DFT results

We ran r2SCAN+rVV10 on Br3HgTl [Pnma] and found that its mean atomic volume is 31 Å³ per atom.

When Co4O(PO4)2Cl [Cc] is calculated with r2SCAN+U, the largest atomic magnetic moment is 2.74 μB, the saturation magnetization is 0.00 T and the energy gain of the FM state over the most stable alternative spin configuration is -49 meV per magnetic atom.

When PtS2Tl2 [Immm] is calculated with a learned potential, which relaxed it where DFT didn't, the equilibrium volume predicted by a machine-learned interatomic potential is 23.16 Å³ per atom, the ΔEf (MLIP-only relaxation) is -0.353 eV atom⁻¹ and the E_hull (ML potential only, no DFT relaxation) is 19 meV/atom.

When aluminum arsenate [Cmmm] is calculated with GGA-PBE, the density is 4.93 g cm⁻³ and the crystal binding energy relative to isolated atoms is 5.06 eV atom⁻¹. When AlAsO4 (trigonal, P3121) is measured, the density is 3.25 g/cm³ (298 K).

We ran GGA-PBE on rock-salt barium sulfide and found that its magnetic moment is 0.0 μB/atom.

When YNiBeSi2 [I-4m2] is calculated with r²SCAN, the mean atomic volume is 15 Å³ per atom.

We ran r²SCAN on Gd2O5U [R-3m] and found that its largest atomic magnetic moment is 6.84 μB, its saturation magnetization is 1.25 T and its energy gain of the FM state over the most stable alternative spin configuration is -6 meV per magnetic atom.

When β-Mg2P2O7 [C2/m] is calculated with r²SCAN, the calculated bandgap energy is 6.3 eV.

We ran r²SCAN on LiO3Tc [R3c] and found that its largest atomic magnetic moment is 0.92 μB, its saturation magnetization is 0.00 T, its magnitude of the spin polarization at the Fermi level is 0.0 % and its energy gain of the FM state over the most stable alternative spin configuration is -56 meV per magnetic atom.

When AsMnNi [Cmc21] is calculated with r²SCAN, the magnetic moment is 1.3 μB/atom.

When Mn(OH)3 [P1] is calculated with r2SCAN+U+rVV10, the calculated bandgap energy is 0.6 eV.

When C2Li2MgO6 [R-3] is calculated with r2SCAN+rVV10, the magnetic moment is 0.0 μB/atom.

We ran r²SCAN on Bi2Mn2Te5 [P-3m1] and found that its magnetic moment is 0.0 μB/atom.

We ran r2SCAN+rVV10 on HIO2Pb2 [C2/m] and found that its magnetic moment is 0.0 μB/atom.

We ran r2SCAN+rVV10 on Cs3RbO2 [R3m] and found that its shear modulus G is 5 GPa and its Young's modulus of elasticity is 14 GPa.

We ran r²SCAN on KAgMoS4 [I-4] and found that its formation enthalpy is -0.7 eV atom⁻¹.

When cesium iodate [R3m] is calculated with diffusion Monte Carlo on cohesion (with LDA's fixed nodes, against r2SCAN), the DMC correction to the cohesive energy is -0.12 eV atom⁻¹.

When CsLuSe2 [P63/mmc] is calculated with GGA-PBE, the magnetic moment is 0.0 μB/atom.

We ran r²SCAN on BNiRe [Pnma] (non-spin-polarized) and found that its K0 is 343 GPa.

When ordered MnSb0.5As0.5 [P-6m2] is calculated with r²SCAN, the calculated bandgap energy is 0.0 eV.

When CrMoNa2S4 [P2/c] is calculated with r²SCAN, the magnetic moment is 0.0 μB/atom.

When LiCrTcO4 [Cmc21] is calculated with HSE, the formation enthalpy is -2.0 eV atom⁻¹.

We ran r²SCAN on Sr2Mn2As2O [P-4m2] and found that its formation enthalpy is -1.4 eV atom⁻¹.

When PbS4SnTl2 [P21212] is calculated with r2SCAN+rVV10, the K0 is 32 GPa.

We ran r²SCAN on AgF3Pd [Pm-3m] and found that its formation enthalpy is -1.2 eV atom⁻¹.

When Ag2BeSiS4 [I-4] is calculated with r2SCANh, the formation enthalpy is -0.7 eV atom⁻¹.

We ran r2SCAN+rVV10 on UTaO5 [P2221] and found that its largest atomic magnetic moment is 0.86 μB, its saturation magnetization is 0.00 T and its energy gain of the FM state over the most stable alternative spin configuration is -10 meV per magnetic atom.

We ran r²SCAN on BeCu2 [I4/mcm] and found that its formation enthalpy is 0.0 eV atom⁻¹.

We ran GGA-PBEsol on sodium manganese dioxide [Cmc21] and found that its magnetic moment is 0.0 μB/atom.

When Zr2NbN2 [P4/nmm] is calculated with r²SCAN, the magnetic moment is 0.0 μB/atom.

We ran r2SCAN+rVV10 on CuLuS3Sr [Cmcm] and found that its formation enthalpy is -1.9 eV atom⁻¹.

When BaCaO6Tc2 [R32] is calculated with HSE, the magnetic moment is 0.0 μB/atom.